First-principles data

Task: estimate the rev-vdW-DF2 result for the band of the Ge-H stretch of GeH bonded to three Ge (2 modes per cell) at the reacting site after the step SiH4(g) → SiH3* + H* (at two bonded surface atoms (bare Ge and bare Ge)) on otherwise hydrogen-terminated Ge(110) surface (slab model with a cell area of 1.4 nm²) (remark: the product may have lower forms).
Answer: average bond length for the stretching mode 1.560 Å

Q: What does rev-vdW-DF2 give for the band of the O-H stretch of OH bonded to Hf (the 2nd highest in wavenumber of 3 such; one mode per cell) at the reacting site before the step Hf-O-H* + SiCl4 → Hf-O-SiCl3* + HCl (earlier: HfCl4 binds at O-H and loses Cl as HCl, then H2O replaces the grafted group's Cl with OH, releasing HCl (three times)) on alpha-cristobalite SiO₂ (101) surface carrying 4.9 × 10¹⁴ single silanols/cm² (slab model with a cell area of 1.6 nm²)?
A: The average bond length for the stretching mode is 0.969 Å.

Q: What does rev-vdW-DF2 give for the band of the antisymmetric C-H stretch of CH3 bonded to N (the lower in wavenumber of 2 such; 4 modes per cell) at the reacting site after the step Hf(NMe2)4 → Hf(NMe2)3* + NMe2* on pristine Ru(0001) (slab model with a cell area of 1.0 nm²) (remark: the product may have lower forms)?
A: The average bond length for the stretching mode is 1.112 Å.

Q: What does r2SCAN+rVV10 give for the band of the O-H stretch of OH bonded to Si (3 modes per cell) at the reacting site before the step O-H* + HfCl4 → O-HfCl3* + HCl on Si(100)-(2×1):H,OH (one of each per dimer, OH at the same end of every dimer in a row) (slab model with a cell area of 1.2 nm²)?
A: The average bond length for the stretching mode is 0.963 Å and the longitudinal Cartesian force constant between the bonded atoms is 49.2 eV/Å².

Task: estimate the rev-vdW-DF2 result for the band of the antisymmetric N-H stretch of hydrogen-bonded NH2 bonded to Si (one mode per cell) at the reacting site after the step N-H* + Hf(NEtMe)4 → N-Hf(NEtMe)3* + HNEtMe on β-Si₃N₄(0001) with 6.0 NH₂/nm² and 6.0 NH/nm² (slab model with a cell area of 1.5 nm²) (remark: the product may have lower forms).
Answer: average bond length for the stretching mode 1.020 Å

Q: What does rev-vdW-DF2 give for the band of the antisymmetric Hf-Cl stretch of Cl bonded to Hf (one mode per cell) at the reacting site before the step O-H* + O-HfCl3* → (O)2HfCl2* + HCl (earlier: HfCl4 binds at O-H and loses Cl as HCl) on surface-hydroxylated α-Al₂O₃(0001) with bridge-bonded OH at an areal density of 15.3 nm⁻² (slab model with a cell area of 1.4 nm²)?
A: The average bond length for the stretching mode is 2.417 Å.

Q: What does DFT (PBEsol) give for the band of the Cu-S stretch of S bonded to C and two Cu (mixed with the skeletal bend at S bonded to C and two Cu; skeletal bend at CH2 bonded to C and S; one mode per cell) at the reacting site after the step EtSH → SEt* + H* (EtSH dissociates at a bond to H) on pristine Cu(111) (slab model with a cell area of 0.9 nm²) (remark: the product may have lower forms)?
A: The average bond length for the stretching mode is 2.227 Å.

Q: What does r2SCAN+rVV10 give for the band of the symmetric Si-H stretch of SiH3 bonded to Si (one mode per cell) at the reacting site after the step SiH4(g) → SiH3* + H* (at the two atoms of one dimer (bare Si and bare Si)) on clean Si0.5Ge0.5(001)-2×1 (2.5 nm² cell) (remark: the product may have lower forms)?
A: The average bond length for the stretching mode is 1.487 Å and the longitudinal Cartesian force constant between the bonded atoms is 16.5 eV/Å².

Q: What does r2SCAN+rVV10 give for the band of the O-H stretch of hydrogen-bonded OH bonded to two Hf (one mode per cell) at the reacting site before the step Mo(CO)6 → Mo(CO)5* + CO on hydroxylated m-HfO₂(1̄11) (2.3 terminal OH and 2.3 μ-OH per nm²) (slab model with a cell area of 1.3 nm²)?
A: The average bond length for the stretching mode is 0.997 Å, the longitudinal Cartesian force constant between the bonded atoms is 34.0 eV/Å² and the hydrogen-bonding distance r(H···O) is 1.73 Å.

Task: estimate the rev-vdW-DF2 result for the band of the Ga-O stretch of OH bonded to Ga (the highest in wavenumber of 3 such; 4 modes per cell) on hydroxylated β-Ga2O3(010), with 5.8 terminal OH and 5.8 bridging OH per nm² (1.4 nm² cell).
Answer: average bond length for the stretching mode 1.821 Å

Task: estimate the rev-vdW-DF2 result for the band of the symmetric Hf-Cl stretch of Cl bonded to Hf (one mode per cell) at the reacting site after the step C-H* + HfCl4 → C-HfCl3* + HCl on H-passivated diamond(111) with a single H on each top-layer C (slab model with a cell area of 0.9 nm²) (remark: the product may have lower forms).
Answer: average bond length for the stretching mode 2.330 Å